Calculated properties

CdZnSb3As [P41] by DFT-r2SCAN → volume 31 Å³ per atom